Calculated properties

α-AlF₃(11-20) surface, ligand transfer F* + Sn(acac)2 → acac* + SnF(acac), which hands acac to a top Al atom (originally bonded to 5 F), simulation cell with a 1.39 nm² cross-section parallel to the surface by HSE06-D3(BJ)//r2SCAN+rVV10 (remark: not checked against measurements) => energy of the most strongly bound state found (relative to the separated reactants) -3.94 eV, reaction energy (from the most strongly bound state found to the separated products) 2.20 eV
glassy HfF₄, ligand transfer F* + Al(CH3)3 → CH3* + AlF(CH3)2, which hands CH3 to a top Hf atom (originally bonded to 6 F), simulation cell with a 1.39 nm² cross-section parallel to the surface by rev-vdW-DF2//r2SCAN+rVV10 (remark: not checked against measurements; one site of one small amorphous model) => energy of the most strongly bound state found (relative to the separated reactants) -1.40 eV, reaction energy (from the most strongly bound state found to the separated products) 1.56 eV
fivefold site of GaF₃(01-12), ligand transfer F* + B(CH3)3 → CH3* + BF(CH3)2, which hands CH3 to a top Ga atom (originally bonded to 5 F), simulation cell with a 2.01 nm² cross-section parallel to the surface by rev-vdW-DF2//r2SCAN+rVV10 (remark: not checked against measurements) => energy of the most strongly bound state found (relative to the separated reactants) -1.35 eV, reaction energy (from the most strongly bound state found to the separated products) 1.18 eV